Computed values

According to MS2, Cu8Pd (I4/mmm, tetragonal) (+2.4% axial strain in the [001] direction) (remark: doubtful: the k-mesh, or the interpolation on it, may be too coarse) has a density of states within about 0.2 eV of the Fermi level of 0.284 states/eV per atom.